Computed values

rev-vdW-DF2//r2SCAN+rVV10 gives the removal of one surface atom as SiF2(g) on Si(111)-F surface with 5.2 nm⁻² of additional adsorbed F on top of one F per top Si atom (1.15 nm² cell) (remark: not checked against measurements; a rebuilt layer, which a real surface needn't reach; an upper bound) a removal energy at the easiest site found, with any ligands taken from the surface of 1.92 eV.